First-principles data

We ran PBEsol on HSE06 geometries on the Zn-Zn pair (ZnSi–ZnSi) in diamond cubic Si in Fd-3m (charge 0, spin 1, about D3d symmetry, nucleus: Si with 4 Si at 2.36 Å, 3.83 Å from the atom with the most spin, mean of 6 alike) (remark: the ground state is unsure; probably depends on the cell's size) and found that its Voronoi spin population of the atom is 0.014 electrons.